When wurtzite MgTe (P63mc) (+1.5% biaxial strain in the (0001) plane, other dimensions held) is calculated with WC, the softest optical mode frequency at q = 0 (negative if unstable) is 38.72 cm⁻¹. When Sr2Au2ZnSi5 (Amm2) (-0.5% axial strain in the [100] direction) is calculated with MACE-MPA-0 (machine-learned potential), the softest optical mode frequency at q = 0 (negative if unstable) is 60.57 cm⁻¹. When Al5P4As (I-4m2) (-2.4% axial strain in the [100] direction) is calculated with DFT-PBEsol, the softest optical mode frequency at q = 0 (negative if unstable) is 81.26 cm⁻¹, the lattice thermal conductivity at 300 K, averaged over x, y and z is 39.18 W/m-K, the κL (⊥ c, 300 K) is 45.62 W/m-K and the average κL at 300 K (isotopically pure) is 39.18 W/m-K. We ran PET-OMat-S (machine-learned potential) on CdZn4S5 (R3m) and found that its softest optical mode frequency at q = 0 (negative if unstable) is 40.19 cm⁻¹. When Ti6N (P-31m) ((0001) in-plane biaxial strain of +0.5%) is calculated with PET-OMat-S (machine-learned potential), the softest optical mode frequency at q = 0 (negative if unstable) is 164.0 cm⁻¹. When perovskite gadolinium scandium oxide is calculated with DFT-HSE06, the softest optical mode frequency at q = 0 (negative if unstable) is 84.71 cm⁻¹. We ran DFT-PBEsol on In6AsSb5 (P3m1) and found that its softest optical mode frequency at q = 0 (negative if unstable) is 22.18 cm⁻¹, its lattice thermal conductivity at 300 K, averaged over x, y and z is 8.862 W/m-K, its κL (⊥ c, 300 K) is 9.425 W/m-K and its average κL at 300 K (isotopically pure) is 8.896 W/m-K. We ran DFT-r2SCAN on Al4SiC4 (P63mc) ((0001) in-plane biaxial strain of -0.75%) and found that its softest optical mode frequency at q = 0 (negative if unstable) is 84.46 cm⁻¹. We ran GAM on Y2Ag3 (I4/mmm) (cell parameters taken from Sc2Ag3) and found that its softest optical mode frequency at q = 0 (negative if unstable) is 105.1 cm⁻¹. When InGa2B2As5 (R3m) is calculated with PET-OMAD-S (machine-learned potential), the softest optical mode frequency at q = 0 (negative if unstable) is 41.06 cm⁻¹. We ran DFT-HSE06 on K6Zn3O (C2/m) and found that its softest optical mode frequency at q = 0 (negative if unstable) is 21.82 cm⁻¹. When Sr2Zn4InGaGe2 (Amm2) (cell parameters taken from Sr2Zn4AlGaGe2) is calculated with DFT-PBEsol, the softest optical mode frequency at q = 0 (negative if unstable) is 56.76 cm⁻¹. We ran DFT-PBEsol on ScGaCO (P63mc) and found that its softest optical mode frequency at q = 0 (negative if unstable) is 88.99 cm⁻¹, its mean clamped-ion dielectric constant is 8.336, its static refractive index n(0) averaged over directions is 2.887 and its refractive index difference ne − no is -0.355. We ran DFT-r2SCAN on MgCd2Te3 (Cc) and found that its softest optical mode frequency at q = 0 (negative if unstable) is 31.04 cm⁻¹. We ran MACE-MPA-0 (machine-learned potential) on CaLaPt4 (F-43m) and found that its softest optical mode frequency at q = 0 (negative if unstable) is 65.75 cm⁻¹. When IrAl5 (Pmmm) (+2.4% biaxial strain in the (010) plane) is calculated with PET-OMAD-S (machine-learned potential), the softest optical mode frequency at q = 0 (negative if unstable) is 108.0 cm⁻¹. We ran DFT-PBEsol on B7N5P2 (I-4m2) and found that its softest optical mode frequency at q = 0 (negative if unstable) is 210.7 cm⁻¹. We ran DFT-r2SCAN on Mg2CdZn2O5 (R3m) and found that its softest optical mode frequency at q = 0 (negative if unstable) is 44.94 cm⁻¹, its lattice thermal conductivity at 300 K, averaged over x, y and z is 18.02 W/m-K, its κL (⊥ c, 300 K) is 23.78 W/m-K and its average κL at 300 K (isotopically pure) is 19.14 W/m-K. We ran DFT-r2SCAN on Pb3GeO4 (I4mm) and found that its softest optical mode frequency at q = 0 (negative if unstable) is -39.87 cm⁻¹. We ran PET-OMat-S (machine-learned potential) on Li2MgI4 (C2/m) and found that its softest optical mode frequency at q = 0 (negative if unstable) is 31.60 cm⁻¹. We ran DFT-PBEsol on CdInAlTe4 (I-4) (cell parameters taken from ZnInAlTe4) and found that its softest optical mode frequency at q = 0 (negative if unstable) is 48.92 cm⁻¹. We ran DFT-r2SCAN on HgZnTe2 (R3m) and found that its softest optical mode frequency at q = 0 (negative if unstable) is 17.59 cm⁻¹. When NaIn2GaI4 (P2/m) is calculated with DFT-r2SCAN, the softest optical mode frequency at q = 0 (negative if unstable) is 22.75 cm⁻¹, the mean clamped-ion dielectric constant is 5.977 and the static refractive index n(0) averaged over directions is 2.445. When Li2Ta2SeS3 (P3m1) (-0.75% axial strain in the [1-100] direction) is calculated with DFT-PBEsol, the softest optical mode frequency at q = 0 (negative if unstable) is 45.07 cm⁻¹, the mean clamped-ion dielectric constant is 11.79 and the static refractive index n(0) averaged over directions is 3.434. We ran DFT-HSE06 on LiFeF6 (P312) and found that its softest optical mode frequency at q = 0 (negative if unstable) is 118.2 cm⁻¹. We ran DFT-r2SCAN on delafossite copper(I) gallium oxide (R-3m) and found that its softest optical mode frequency at q = 0 (negative if unstable) is 132.9 cm⁻¹, its mean clamped-ion dielectric constant is 5.471, its static refractive index n(0) averaged over directions is 2.339 and its refractive index difference ne − no is -0.308. When YHOSe (P21/m) (-4.5% biaxial strain parallel to (001), zero out-of-plane strain) is calculated with MACE-MPA-0+D3(BJ) (machine-learned potential), the softest optical mode frequency at q = 0 (negative if unstable) is 86.92 cm⁻¹. We ran r2SCAN+D3(BJ) on Sn2GeSe6 (R-3) and found that its softest optical mode frequency at q = 0 (negative if unstable) is 60.35 cm⁻¹. We ran PET-OMat-S (machine-learned potential) on SrMgAu2Zn2 (P-3m1) and found that its softest optical mode frequency at q = 0 (negative if unstable) is 48.94 cm⁻¹. We ran PET-MAD-S 1.6 (machine-learned potential) on Cs2AuCl (Cmcm) and found that its softest optical mode frequency at q = 0 (negative if unstable) is 13.38 cm⁻¹. We ran DFT-PBEsol on TaNbAl (I4mm) and found that its softest optical mode frequency at q = 0 (negative if unstable) is 164.6 cm⁻¹, its phonon-limited in-plane resistivity ρab at 300 K is 60.69 uOhm cm, its 300 K lattice-scattering resistivity along c is 39.28 uOhm cm, its EPC constant λ is 0.714 and its electronic mean free path at T = 300 K is 2.119 nm. We ran DFT-r2SCAN on K2PdH6 (Fm-3m) (cell parameters taken from Rb2PdH6) and found that its softest optical mode frequency at q = 0 (negative if unstable) is 88.48 cm⁻¹, its mean clamped-ion dielectric constant is 2.563, its static refractive index n(0) averaged over directions is 1.601 and its refractive index difference ne − no is 0.000.